First-principles data

Q: What does PBEsol give for Al2TaNbO8 in Cm?
A: The electron effective mass m* is 1.43 m_e.

Task: estimate the PBE result for ordered Cd2P3I0.5Cl0.5 in C2.
Answer: electron effective mass m* 0.32 m_e

Task: estimate the PBEsol result for ordered Hf0.75Zr0.25S2 in P1.
Answer: electron effective mass m* 0.62 m_e

Q: What does r2SCAN give for trigonal LiNbO3 (remark: doubtful: the result may have an error that comes from the set-up or the analysis)?
A: The electron effective mass m* is 1.09 m_e.

Q: What does GLLB-SC give for ordered Sb2Se0.5Te2.5 in Cm?
A: The electron effective mass m* is 0.16 m_e.

Q: What does PBE+D3(BJ) give for a sheet of SnO in Pmn21 (3 layers)?
A: The electron effective mass m* is 0.33 m_e.

Q: What does PBEsol give for Sn2ZrTiO6 in R3m?
A: The electron effective mass m* is 1.30 m_e.

Q: What does PBE+D3(BJ) give for a sheet of Janus SnSSe in P3m1 (2 layers)?
A: The electron effective mass m* is 0.34 m_e.

Q: What does PBE give for Zn2CdSSe2 in P1?
A: The electron effective mass m* is 0.11 m_e.

Task: estimate the PBE result for CsSrI3 in P1.
Answer: electron effective mass m* 0.34 m_e

Task: estimate the PBEsol result for TiGe2O6 in C222.
Answer: electron effective mass m* 1.92 m_e

Q: What does rSCAN give for CuInHfO4 in Imma?
A: The electron effective mass m* is 0.53 m_e.

Q: What does PBEsol give for AlInPAs in Pm?
A: The electron effective mass m* is 0.10 m_e.

Task: estimate the PBEsol result for Zn2SnSiO6 in R-3.
Answer: electron effective mass m* 0.25 m_e

Task: estimate the r2SCAN result for ordered Al0.375In0.125Ga0.5Sb in P1.
Answer: electron effective mass m* 0.07 m_e

Q: What does r2SCAN give for YAl5N6 in P2/m?
A: The electron effective mass m* is 0.45 m_e.

Q: What does r²SCAN+D3(BJ) give for ordered ZnSe0.2Te0.8 in R3m?
A: The electron effective mass m* is 0.14 m_e.

Task: estimate the PBE+D3(BJ) result for a sheet of HfZr3Se8 in P-3m1 (2 layers).
Answer: electron effective mass m* 0.33 m_e

Q: What does LDA give for ordered Sn0.75Si0.125Ge0.125O2 in Pmmm?
A: The electron effective mass m* is 0.22 m_e.

Task: estimate the GLLB-SC result for ordered CdSe0.5S0.25Te0.25 in Pmm2.
Answer: electron effective mass m* 0.10 m_e

Q: What does r²SCAN+D3(BJ) give for a sheet of In2SeS in R3m (2 layers)?
A: The electron effective mass m* is 0.21 m_e.

Q: What does PBEsol give for LiCuClBr in P3m1?
A: The electron effective mass m* is 0.30 m_e.

Task: estimate the PBE+D3(BJ) result for ordered Mg0.25Cd0.25Zn0.5O in Cm.
Answer: electron effective mass m* 0.18 m_e

Q: What does PBE+D3(BJ) give for a 2D form of Hf3S5Se in R3 (number of layers: 3)?
A: The electron effective mass m* is 0.42 m_e.